Computed values

tetragonal ScPt8 (#139) by r2SCAN => 3d orbital population per Sc atom (occupied states) 1.8, normalized first moment of the occupied Sc 3d projected density of states about EF -3.14 eV, 5d orbital population per Pt atom (occupied states) 8.9, normalized first moment of the occupied Pt 5d projected density of states about EF -3.35 eV